We ran vdW-DF3-opt2 on the monoclinic Sc4GeO8 (100) surface in C2/m (15.1 Å film) and found that its ionization potential is 8.03 eV.
When tetragonal BaPt2As2 in I4/mmm is calculated with r²SCAN, the volume is 21.0 Å³ per atom.
When the zircon-type BiVO4 (100) surface (11.0 Å film) is calculated with rev-vdW-DF2 (remark: doubtful: it includes the strain energy of another functional's geometry), the surface energy is 0.49 J/m².
We ran r²SCAN on a substitutional Au impurity at the Co site in monoclinic CoPd3Si4 in Pm (1 in 4) and found that its density of states within about 0.4 eV of the Fermi level is 0.267 states/eV per atom.
We ran GGA-PBEsol on VZn2CdGa3 in C2/m and found that its energy of formation is -0.07 eV per atom.
When the orthorhombic Cr3C2 (110) surface in Cmcm (5.3 Å film) is calculated with GGA-PBEsol, the surface energy is 3.26 J/m².
When a substitutional Li impurity at the Mg site (site 2 of 5) in hexagonal Mg15Bi in P-6m2 (1 in 30) is calculated with r²SCAN, the lattice constant a is 6.381 Å, the lattice constant c is 10.32 Å, the mean distance from the doped site to its 12 nearest neighbours is 3.166 Å and the change in volume per atom is -0.433 %.
When a neutral Sn antisite on the Pd site (site 1 of 3) in tetragonal Sr2Pd4Sn3As in P-4m2 (30-atom cell) is calculated with r²SCAN, the density of states within about 0.4 eV of the Fermi level is 0.453 states/eV per atom.